Calculated properties

Within GGA-PBEsol, Zr2Nb2Zn [I4/mmm] is found to have a bulk modulus of 129 GPa.